DFT results

| Formula | Symmetry | Case | Method | Result |
|---|---|---|---|---|
| V3Mo | Fm-3m | Nb substituting for Mo, 1 in 8 | r²SCAN | a 6.053 Å; doped-site bond distance d_avg, averaged over the 8 nearest neighbours 2.662 Å; relative change in mean atomic volume 0.677 % |
| FeOBr | P2/c | - | rVV10 | a 3.519 Å; unit cell dimension b 8.294 Å; unit-cell parameter c 5.050 Å |
| Pd5AuIn4 | P4/mmm | - | r²SCAN | a 3.292 Å; unit-cell parameter c 15.84 Å |
| HfZr₂S₆ | R3̄ | - | r2SCAN+D3(BJ) | a 6.334 Å; unit-cell parameter c 17.57 Å |